Computed values

compound & space group & case & theory & remark & result \\
\hline
GaInNSb & No. 6 & - & DFT (PBEsol) & - & density of states within about 0.2 eV of the Fermi energy 0.209 states/eV per atom \\
AlNi₂Hf₂ & No. 127 & - & DFT (PBEsol) & - & density of states within about 0.2 eV of the Fermi energy 0.663 states/eV per atom \\
NbMoO5 & Amm2 & +2.4% biaxial strain in the (001) plane, other dimensions held & DFT (PBEsol) & - & density of states within about 0.2 eV of the Fermi energy 0.291 states/eV per atom; near-E_F spin polarization 32.62 %; largest on-site spin moment 0.313 Bohr magnetons; mean biaxial stress (tension positive) 12.06 GPa \\
SnSbF & P-6m2 & at 2 GPa & DFT-LDA & - & density of states within about 0.2 eV of the Fermi energy 0.450 states/eV per atom; mean Fermi velocity ⟨v_F⟩ 7.292 10⁵ m/s \\
ZrNb₃CN₃ & No. 6 & -1.2% biaxial strain in the (001) plane & r2SCAN meta-GGA & - & density of states within about 0.2 eV of the Fermi energy 0.344 states/eV per atom \\
ZrNbC₂ & No. 123 & on the lattice of HfZrC2 & rev-vdW-DF2 & - & density of states within about 0.2 eV of the Fermi energy 0.335 states/eV per atom \\
GaGe₂SbTe₅ & No. 156 & - & LAK & - & density of states within about 0.2 eV of the Fermi energy 0.232 states/eV per atom \\
YSc₂N₃ & No. 164 & - & PW91 & - & density of states within about 0.2 eV of the Fermi energy 0.021 states/eV per atom \\
NiFe₂ & No. 164 & -2.4% biaxial strain in the (0001) plane & DFT (PBE) & - & density of states within about 0.2 eV of the Fermi energy 1.219 states/eV per atom; mean Fermi velocity ⟨v_F⟩ 2.716 10⁵ m/s; near-E_F spin polarization -59.35 %; largest on-site spin moment 2.480 Bohr magnetons; mean biaxial stress (tension positive) -10.94 GPa \\
AlNiTiCo & No. 47 & - & DFT (PBEsol) & - & density of states within about 0.2 eV of the Fermi energy 0.778 states/eV per atom; mean Fermi velocity ⟨v_F⟩ 3.376 10⁵ m/s; Drude plasma energy ħω_p averaged over directions 4.673 eV; direction-averaged ρλ 8.705 10⁻¹⁶ Ω m² \\
AuMnZr & No. 12 & - & DFT (PBE) & - & density of states within about 0.2 eV of the Fermi energy 0.802 states/eV per atom; near-E_F spin polarization 2.43 %; largest on-site spin moment 3.133 Bohr magnetons \\
HfIrSi & P-62m & - & DFT (PBEsol) & - & density of states within about 0.2 eV of the Fermi energy 0.465 states/eV per atom; Hill-averaged shear modulus G_H 118.8 GPa; modulus of elasticity (Hill average) 304.6 GPa; second-order elastic constant C11 409.7 GPa; second-order elastic constant C12 153.4 GPa; second-order elastic constant C13 152.6 GPa \\
B2 GaNi & - & - & DFT (PBE) & - & density of states within about 0.2 eV of the Fermi energy 0.449 states/eV per atom; mean Fermi velocity ⟨v_F⟩ 6.794 10⁵ m/s; Hill-averaged shear modulus G_H 41.08 GPa; modulus of elasticity (Hill average) 113.0 GPa; second-order elastic constant C11 171.1 GPa; second-order elastic constant C12 142.3 GPa \\
InCuAgNi₃ & No. 187 & at 10 GPa & DFT-LDA & - & density of states within about 0.2 eV of the Fermi energy 0.612 states/eV per atom \\
NbSiC₂ & No. 156 & - & DFT-LDA & - & density of states within about 0.2 eV of the Fermi energy 0.269 states/eV per atom \\
Gd2MnAlO6 & R-3 & - & DFT (PBE) & - & density of states within about 0.2 eV of the Fermi energy 0.364 states/eV per atom; near-E_F spin polarization 99.07 %; largest on-site spin moment 6.790 Bohr magnetons \\
SmB₅P & No. 99 & - & r2SCAN meta-GGA & - & density of states within about 0.2 eV of the Fermi energy 0.724 states/eV per atom; near-E_F spin polarization 66.96 %; largest on-site spin moment 5.409 Bohr magnetons \\
Zr₂SiGe & No. 47 & - & LDA+SOC & - & density of states within about 0.2 eV of the Fermi energy 0.433 states/eV per atom \\
WTiN & No. 157 & -2.4% biaxial strain in the (0001) plane & DFT (PBE) & - & density of states within about 0.2 eV of the Fermi energy 0.404 states/eV per atom; strain energy E_s 21.59 meV per atom; mean biaxial stress (tension positive) -11.96 GPa \\
Mo & - & - & PBE+rVV10L & - & density of states within about 0.2 eV of the Fermi energy 0.628 states/eV per atom; mean Fermi velocity ⟨v_F⟩ 7.877 10⁵ m/s \\
Ni₃Co₃FeMn & No. 99 & - & r2SCAN meta-GGA & - & density of states within about 0.2 eV of the Fermi energy 0.645 states/eV per atom; near-E_F spin polarization -54.57 %; largest on-site spin moment 3.339 Bohr magnetons \\
Bi₂Hg₃ & No. 224 & on the lattice of Sn3Bi2 & DFT (PBEsol) & doubtful & density of states within about 0.2 eV of the Fermi energy 0.653 states/eV per atom \\
SrBi3 & Pm-3m & on the lattice of CaBi3 & r2SCAN+D3(BJ) & doubtful & density of states within about 0.2 eV of the Fermi energy 0.470 states/eV per atom; mean Fermi velocity ⟨v_F⟩ 9.756 10⁵ m/s \\
Ge₂Ga₂Se₅ & No. 164 & at 4 GPa & rev-vdW-DF2 & - & density of states within about 0.2 eV of the Fermi energy 0.186 states/eV per atom \\